Calculated properties

* glassy In2O3, In atom (bonded to 6 O; 3.56 Å from the defect) at an O vacancy (charge +2; the missing O was bonded to 3 In; nearest metals In at 2.0 Å, In at 2.1 Å, In at 2.2 Å, In at 3.4 Å and In at 3.6 Å): r2SCAN meta-GGA (remark: such values missed their lab check, which had only other elements; a learned potential made the glass) quadrupole coupling constant C_Q of ¹¹⁵In -154 MHz, quadrupolar asymmetry parameter ηQ 0.86
* solid Al(C8H11N2)2(Me) (C8H11N2 has SMILES CC(C)N=Cc1ccc[n-]1), molecular crystal, space group P21/c, 8 formula units per primitive cell: r2SCAN+rVV10//rev-vdW-DF2 (remark: the same calculation in rev-vdW-DF2 missed its lab check on differences between like compounds) static sublimation energy without vibrational contributions 141.0 kJ mol⁻¹, latent heat of sublimation at 298 K, estimated by subtracting 2RT from the static energy 136.0 kJ mol⁻¹
* amorphous indium gallium oxide with an atomic In:Ga ratio of 3:1, O atom (bonded to 4 In; to 3 In without the defect; 2.50 Å from the defect) at an O vacancy holding one H (charge -1; as H on metal; the missing O was bonded to 4 In; nearest metals In at 2.0 Å, In at 2.3 Å, In at 2.3 Å, In at 2.3 Å and In at 3.6 Å): LAK on r2SCAN geometries (remark: such values missed their lab check; a learned potential made the glass; it may ionize in a larger cell; metals trap two of the electrons, and in HSE06 such forms are almost never as stable as charge +1) ¹⁷O C_Q -1.89 MHz
* amorphous Ga-Zn oxide (Ga:Zn = 1:1), Ga atom (neighbours O at 1.82, 1.83 and 1.88 Å; H at 1.63 Å; nearest metal Ga at 3.03 Å; 1.63 Å from the defect) at an O vacancy holding one H (charge -1; as H on metal; the missing O was bonded to 1 Ga and 2 Zn; nearest metals Ga at 1.7 Å, Zn at 2.0 Å, Zn at 2.3 Å, Zn at 2.8 Å and Ga at 3.6 Å): LAK ΔSCF on r2SCAN geometries (remark: not checked against measurements; a learned potential made the glass; it may ionize in a larger cell; metals trap two of the electrons; without the cell's charged background, about 0.2 eV higher per unit of positive charge) Ga 2p core-level shift (CLS) from the mean Ga binding energy in the pristine film 0.19 eV
* reaction AlCpI* → Al(Cp)* + I* on Al/Cu-terminated θ-CuAl2(101): rev-vdW-DF2 (remark: this method puts whole depositions too far uphill) reaction energy with each species adsorbed separately -0.33 eV
* amorphous InGaZnO_x (In/Ga/Zn molar ratio 4/1/1), In atom (bonded to 6 O; 3.61 Å from the defect) at an O vacancy (charge 0; the missing O was bonded to 3 In and 2 Zn; nearest metals In at 1.5 Å, In at 2.3 Å, In at 2.4 Å, Zn at 2.4 Å and Zn at 2.5 Å): LAK on r2SCAN geometries (remark: such values missed their lab check, which had only other elements; a learned potential made the glass) quadrupole coupling constant C_Q of ¹¹⁵In 120 MHz
* the aqueous cleavage of the Ga-P bond of Ga(OH)2(H2O)-PH2 (a cluster model of GaP) by HF, no further explicit waters, etchant at 1 mol/L, a path on which the metal first binds the new group: DLPNO-CCSD(T)/CBS//B3LYP-D4 plus ωB97M-V/SMD solvation (remark: this method missed its lab check; in ωB97M-V/SMD it lies below a neighboring minimum, so is no barrier from that side; includes the metal's uptake of water; the metal may hold too few waters) ΔG‡ for Ga-P bond cleavage via TS3 measured from the separated reactants at 25 °C -26.9 kJ mol⁻¹
* wurtzite beryllium monoxide, B atom occupying an O lattice site, charge -3, no free-carrier scattering, 1e20 defects/cm³, averaged over directions: r2SCAN + T-matrix and Boltzmann transport (remark: this method missed its lab check on dopants that give free carriers; the defect's scattering is probably a little low) relative reduction in κph (300 K) 62 %, increase in thermal resistivity at 300 K 4.5 m K/kW
* zinc-blende gallium monophosphide, Mo atom occupying a Ga lattice site, net spin 2 μB at charge +1 and 1 μB at charge 0: HSE06 hybrid DFT (remark: such values missed their lab check) structural relaxation energy of the q = +1 state from the atomic positions of the q = 0 state 0.09 eV, mean number of phonons emitted (Huang–Rhys factor) on relaxing in charge state +1 from the charge 0 geometry 3.4, effective phonon energy ħΩ in charge state +1, along the +1/0 configuration coordinate 23 meV, structural relaxation energy of the q = 0 state from the atomic positions of the q = +1 state 0.09 eV, mean number of phonons emitted (Huang–Rhys factor) on relaxing in charge state 0 from the charge +1 geometry 3.4, effective phonon energy ħΩ in charge state 0, along the +1/0 configuration coordinate 23 meV
* HfO2:Ba (Pca2₁, 6.25% cation-site substitution, 3.12% of O sites vacant for charge balance), clamped to the polar phase's (001) plane at 0% biaxial strain, in its own lowest orientation, one quasi-random Hf30Ba2O62 cell: r2SCAN+rVV10 (remark: not checked against measurements) min(apc, bpc, cpc) 5.013 angstrom, pseudocubic lattice parameter bpc, with apc ≤ bpc ≤ cpc 5.103 angstrom, longest pseudocubic lattice constant 5.278 angstrom
* initially clean Si(111)-(2×2) adatom–rest-atom surface after adsorption of 5.2 Cl atoms per nm², reaction HCl(g) → Cl(surface) + 1/2 H2(g), 1.53 nm² cell: rev-vdW-DF2//r2SCAN+rVV10 (remark: r2SCAN+rVV10 missed its lab check on metals; a rebuilt layer, which a real surface needn't reach) integral reaction energy at this coverage, averaged from zero coverage -1.68 eV
* glassy Ga2O3, O atom (neighbours Ga at 1.81 Å (which has 4 O), Ga at 1.85 Å (5 O), Ga at 1.96 Å (3 O); 2.5 Å from the defect) at an O vacancy (charge 0; the missing O was bonded to 2 Ga; nearest metals Ga at 1.4 Å, Ga at 1.6 Å, Ga at 2.7 Å, Ga at 3.6 Å and Ga at 3.6 Å): r2SCAN with a full core hole (remark: such values missed their lab check; a learned potential made the glass) shift in the O K-edge absorption threshold with respect to the same atom without the defect -0.11 eV, O K-edge NEXAFS centroid shift referenced to the same atom without the defect -0.04 eV
* aqueous [Cd(C4H5O6)(H2O)6]⁺ ion, capped trigonal prismatic, singlet, ligand bound by 1 carboxyl O, protonated at alcohol O ×2 and carboxyl O; ligand, in any protonation state: L-tartrate: ωB97M-V/SMD//B3LYP-D4 with no outer waters IAO partial charge of Cd 1.59 e, q(L-tart), IAO -0.71 e, average intrinsic atomic orbital (IAO) charge per coordinated water molecule 0.02 e, charge of the most positive hydrogen atom in the intrinsic atomic orbital basis 0.434 e
* Ga vacancy near the interface of an Al2O3 layer on an In0.5Ga0.5As(110) substrate, 5.0 Å into the In0.5Ga0.5As from interface 1, the upper (110) face of In0.5Ga0.5As against Al2O3, at a site bonded to 4 As: HISS (remark: one site in one model; the defect moves or rebonds away from this site; not converged with the cell's size; the same calculation in HSE06 missed its lab check) U_eff = E(q+1) + E(q−1) − 2E(q) at q = 0 -0.15 eV, U_eff = E(q+1) + E(q−1) − 2E(q) at q = -1 -0.45 eV
* a single Sb adatom at an A step (with a square microfacet) of Pd(111): transition-state theory on PBEsol (remark: the same calculation in r2SCAN+rVV10 missed its lab check on barriers) single-path hop rate of a step-attached adatom along the step foot at 25 °C 2100 s⁻¹, single-path hop rate of a step-attached adatom along the step foot at 100 °C 140000 s⁻¹, single-path hop rate of a step-attached adatom along the step foot at 250 °C 1.8e+07 s⁻¹, single-path hop rate of a step-attached adatom along the step foot at 400 °C 2.6e+08 s⁻¹
* amorphous SiO2 with 4.1 OH per nm², reaction O-H* + O-PCl2* → (O)2PCl* + HCl (later ligand exchange; following O-H* + PCl3 → O-PCl2* + HCl; the grafted P is bonded to one O of the surface), 1.45 nm² cell: transition-state theory on rev-vdW-DF2//r2SCAN+rVV10 (remark: r2SCAN+rVV10 missed its lab check on barriers; one patch of a glass that a learned potential made) log k (base 10, s⁻¹), 100 °C -1.3, log k (base 10, s⁻¹), 200 °C 1.5, log k (base 10, s⁻¹), 300 °C 3.4, log k (base 10, s⁻¹), 400 °C 4.7
* TiCl4 adsorbed on Al-terminated γ-TiAl(110) precovered with 3.7 CH3CH(CH2)CH3 per nm², 1.37 nm² cell: rev-vdW-DF2 (remark: this method missed its lab check on clean surfaces; the layer rearranges into a higher form than its reference, and a lower one may exist; may include a further rebuilding of the surface) adsorbate binding energy (negative = attractive) -0.71 eV, change in E_ads with respect to the pristine surface (positive = less strongly bound) 1.74 eV
* wurtzite zinc monoxide, K atom occupying a Zn lattice site, charge -1: r2SCAN + T-matrix (remark: not checked against measurements; the defect's scattering is probably a little low; a charged defect's resonance can depend on the cell's size) lowest resonant phonon-scattering frequency, sharp or broad, from the scattering phase shifts 2.0 THz
* amorphous InGaZnO_x (In/Ga/Zn molar ratio 5/1/6), O atom (bonded to 2 In and 2 Zn at 1.99 to 2.21 Å), defect-free, quenched sample 5: LAK on r2SCAN geometries (remark: such values missed their lab check; a learned potential made the glass) ¹⁷O C_Q -1.68 MHz
* AlN(10-10)-supported Fe_5 cluster (bare support), lowest form found, unreacted with the surface: r2SCAN+rVV10 (remark: this method missed its lab check) island binding energy per atom with respect to well-separated adatoms (> 0 if bound) 0.82 eV, adatom detachment energy (one atom, final state an isolated adatom) 1.35 eV, excess energy per atom relative to the bulk metal 1.34 eV, average binding energy per atom of the supported cluster, free-atom reference (positive = bound) 3.55 eV, splitting energy into 3-atom + 2-atom adsorbed clusters 1.70 eV
* MoS2, recoiling S atom, 2H polytype, bonded to 3 Mo, 150-atom cell at 0 K, at r2SCAN+rVV10's lattice, kicked along [-0.18 -0.82 1 0.12], 50° from pointing at a bonded neighbour, on a line that passes 0.8 Å from the Mo atom 3.9 Å ahead: r2SCAN molecular dynamics (remark: not checked against measurements; from the kinematics of one head-on collision with a free atom) kinematic threshold energy Eth of incident Xe ions for any lasting lattice damage 37.6 eV, threshold electron energy for any lasting knock-on damage 273 keV
* cleavage of chlorine from surface-bound AlCl3, with AlCl2 and Cl both staying adsorbed, on NiAl(100) terminated by aluminum: harmonic transition-state theory on optB88-vdW//rev-vdW-DF2 (remark: the same calculation in rev-vdW-DF2 missed its lab check on barriers) log10 of the forward rate constant in s⁻¹ at 200 °C 10.3, log10 of the forward rate constant in s⁻¹ at 300 °C 10.8, log10 of the forward rate constant in s⁻¹ at 400 °C 11.2, common logarithm of the rate constant of the back reaction in s⁻¹ per site, at 300 °C and unit coverages 10.6, common logarithm of the reaction probability per molecule striking the surface from the gas at 300 °C 0.0
* bare Rh(111), band of the C-C stretch of CH bonded to two C and Rh (mixed with the skeletal bend at Rh bonded to two C and 9 Rh; the lower in wavenumber of 2 such; one mode per cell) at the reacting site before the step C5H5* + H* → CpH (earlier: CpH dissociates at a bond to H), 1.0 nm² cell: DFT (PBEsol) (remark: not checked against measurements) IR intensity per cell with the field normal to the surface 0.8 km/mol
* amorphous In-Ga-Zn oxide (In:Ga:Zn = 1:3:2), Zn atom (neighbours O at 1.92, 1.97, 2.00 and 2.20 Å; nearest metal Ga at 2.89 Å; 2.12 Å from the defect) at an O vacancy (charge +2; the missing O was bonded to 2 Ga and 1 Zn; nearest metals Ga at 1.9 Å, Zn at 2.1 Å, Ga at 2.6 Å, Ga at 3.2 Å and Zn at 3.3 Å): LAK on r2SCAN geometries (remark: such values missed their lab check; a learned potential made the glass) ⁶⁷Zn quadrupolar coupling constant C_Q 57.7 MHz, quadrupolar asymmetry parameter ηQ 0.26